Computed values

At the DFT (r2SCAN) level, cubic HfNbRu2 (Fm-3m, No. 225) shows a CIELAB lightness of 78, a CIELAB a* of 0.00, a b* (CIELAB color) of -1 and a CIELAB chroma of 1.